gas-phase dissociative ionization e⁻ + SiH(NMe2) → SiH + NMe2⁺ (rearranged) + 2 e⁻ by PBE0-D3(BJ)//ωB97X-D3(BJ) (remark: not checked against measurements) => reaction threshold energy from thermochemistry at 0 K 9.82 eV
gas-phase ion-pair formation e⁻ + NbF5(SMe2) → NbF4(SMe2)⁺ + F⁻ + e⁻ by r²SCAN-D4//ωB97X-D3(BJ) (remark: not checked against measurements) => reaction threshold energy from thermochemistry at 0 K 9.09 eV
gas-phase dissociative electron attachment e⁻ + TiCp(OMe) → TiCp + OCH3⁻ by CCSD(T)//ωB97X-D3(BJ) (remark: not checked against measurements; a ground state's spin is unsure) => reaction threshold energy from thermochemistry at 0 K 3.65 eV
gas-phase dissociative electron attachment e⁻ + YCl2(NMe2) → YCl2⁻ + NMe2 by B2GP-PLYP-D3(BJ)//ωB97X-D3(BJ) (remark: not checked against measurements) => reaction threshold energy from thermochemistry at 0 K 2.27 eV
gas-phase dissociative ionization e⁻ + Sc(NHMe)3 → Sc(NHMe)2 + NHMe⁺ (rearranged) + 2 e⁻ by CCSD(T)//ωB97X-D3(BJ) (remark: not checked against measurements) => reaction threshold energy from thermochemistry at 0 K 10.05 eV
gas-phase dissociative electron attachment e⁻ + Zr(NMe2)3(SMe) → Zr(NMe2)2(SMe)⁻ + NMe2 by PBE0-D3(BJ)//ωB97X-D3(BJ) (remark: not checked against measurements; a ground state's spin is unsure) => reaction threshold energy from thermochemistry at 0 K 3.55 eV
gas-phase dissociative ionization e⁻ + MnCp(CO)(PH3) → MnCp(PH3)⁺ + CO + 2 e⁻ by r²SCAN-D4//ωB97X-D3(BJ) (remark: not checked against measurements; a ground state's spin is unsure) => reaction threshold energy from thermochemistry at 0 K 7.04 eV
gas-phase dissociative ionization e⁻ + Te(NH2)(OtBu) → Te(OtBu) + NH2⁺ + 2 e⁻ by ωB97M-V//ωB97X-D3(BJ) (remark: not checked against measurements) => reaction threshold energy from thermochemistry at 0 K 13.50 eV
gas-phase dissociative ionization e⁻ + Mg(NH2)(NHtBu) → Mg(NH2)⁺ + NHtBu + 2 e⁻ by r²SCAN-D4//ωB97X-D3(BJ) (remark: not checked against measurements) => reaction threshold energy from thermochemistry at 0 K 10.25 eV
the gas-phase dissociative ionization e⁻ + GeF4(OH2) → GeF4⁺ + H2O + 2 e⁻ by CCSD(T)//ωB97X-D3(BJ) (remark: not checked against measurements) => reaction threshold energy from thermochemistry at 0 K 15.32 eV
the gas-phase ion-pair formation e⁻ + GeF(hmds) → Ge(hmds)⁺ + F⁻ + e⁻, hmds: bis(trimethylsilyl)amido by B2GP-PLYP-D3(BJ)//ωB97X-D3(BJ) (remark: not checked against measurements) => reaction threshold energy from thermochemistry at 0 K 7.81 eV
the gas-phase dissociative ionization e⁻ + Ga(OH)(Me-amd)2 → Ga(Me-amd)2 + OH⁺ + 2 e⁻, Me-amd: N,N'-dimethylacetamidinato by PBE0-D3(BJ)//ωB97X-D3(BJ) (remark: not checked against measurements) => reaction threshold energy from thermochemistry at 0 K 17.40 eV
the gas-phase dissociative ionization e⁻ + BMe2(NiPr2) → BMe2 + NiPr2⁺ (rearranged) + 2 e⁻ by B2GP-PLYP-D3(BJ)//ωB97X-D3(BJ) (remark: not checked against measurements) => reaction threshold energy from thermochemistry at 0 K 9.65 eV
the gas-phase dissociative ionization e⁻ + MoCl(NCMe)2 → MoCl(NCMe) + MeCN⁺ + 2 e⁻, NCMe: acetonitrile by B2GP-PLYP-D3(BJ)//ωB97X-D3(BJ) (remark: not checked against measurements; a ground state's spin is unsure) => reaction threshold energy from thermochemistry at 0 K 14.24 eV
gas-phase dissociative electron attachment e⁻ + SnH3(hmds) → SnH2(hmds) + H⁻, hmds: bis(trimethylsilyl)amido by ωB97M-V//ωB97X-D3(BJ) (remark: not checked against measurements) => reaction threshold energy from thermochemistry at 0 K 2.36 eV
gas-phase ion-pair formation e⁻ + Ni(OH)(hfac) → Ni(OH)⁺ + hfac⁻ + e⁻, hfac: hexafluoroacetylacetonato by B2GP-PLYP-D3(BJ)//ωB97X-D3(BJ) (remark: not checked against measurements) => reaction threshold energy from thermochemistry at 0 K 8.84 eV